Calculated properties

harmonic transition-state theory on rev-vdW-DF2 run on dissociation of Ru(TMM)(CO)2* into Ru(CO)2* and TMM* on Ru(10-11), tmm: trimethylenemethane (remark: this method missed its lab check on barriers) finished: log10 k_fwd (s⁻¹) at 200 °C = 6.2, log10 k_fwd (s⁻¹) at 300 °C = 7.6, log10 k_fwd (s⁻¹) at 400 °C = 8.7, log10 of the backward rate constant in site⁻¹ s⁻¹ at 300 °C and unit coverages = 3.6